Computed values

PET-MAD-S 1.6 (machine-learned potential) predicts that Ta3PdZn2 (P4/mmm, No. 123) has an ω_max(Γ) of the simulation cell of 227.2 cm^-1. SevenNet-l3i5 (machine-learned potential) gives ordered BaO4I1.5Br0.5 (C2, No. 5) an ω_max(Γ) of the simulation cell of 708.6 cm^-1. MACE-MPA-0 (machine-learned potential) predicts that ordered Sc2Sn0.5Si0.5O2 (Cmmm, No. 65) has an ω_max(Γ) of the simulation cell of 650.7 cm^-1. DFT (LDA) gives AgBTe2 (I-42d, No. 122) an ω_max(Γ) of the simulation cell of 526.2 cm^-1.